According to DFT-r2SCAN, Fe4AsP [Imma] (remark: not the ground state; without LO-TO splitting) has a highest zone-center phonon frequency of 397 cm⁻¹. According to DD-PBE0, PbSiO4 [P-421m, no. 113] (on the lattice of SnSiO4) has a theoretical band gap of 3.03 eV. According to DFT (LDA), cesium hydrogen sulfide (CsHS) [R3m, no. 160] has a volume of 27.9 Å³ per atom. At the DFT-r2SCAN level, NbNiPt [C2/c] (+4.5% biaxial strain in the (001) plane) shows a density of states within about 0.2 eV of the Fermi level of 0.691 states/eV per atom, an energy relative to the unstrained cell of 70.60 meV/atom and a mean in-plane stress, positive in tension of 15.69 GPa. According to DFT-HSE06, Al2In3Sb5 [Cm, no. 8] has a theoretical band gap of 1.01 eV. At the LMBJ level, chalcopyrite copper aluminum sulfide [I-42d, no. 122] (+3% biaxial strain in the (110) plane) shows a theoretical smallest direct gap of 2.224 eV. In the lab, unstrained CuAlS2 (chalcopyrite, I-42d) shows a band gap of 3.5 eV. According to DFT-r2SCAN, NiSc2Mg2 [I4/mmm, no. 139] (+1% biaxial strain in the (001) plane) has a density of states within about 0.2 eV of the Fermi level of 0.495 states/eV per atom, an energy relative to the unstrained cell of 1.103 meV/atom and a mean in-plane stress, positive in tension of 0.992 GPa. At the rVV10 level, ScCsS2 [P63/mmc, no. 194] (-4.5% uniaxial strain along [1-100]) shows an energy relative to the unstrained cell of 12.36 meV/atom and a uniaxial stress, positive in tension of -3.362 GPa. At the DFT-HSE06 level, SrCa2Zn [P4/mmm] (remark: without LO-TO splitting) shows a highest zone-center phonon frequency of 147 cm⁻¹. At the PBEsol+DMFT level, Zn2Fe [Cmcm, no. 63] shows a theoretical band gap of 0.00 eV. According to DFT-PBEsol, BaLi2SbP [I4mm, no. 107] has a bulk modulus of 40 GPa. According to DFT-PBEsol, Ga7PAs5Sb [R3m, no. 160] (remark: without LO-TO splitting) has a highest zone-center phonon frequency of 345 cm⁻¹.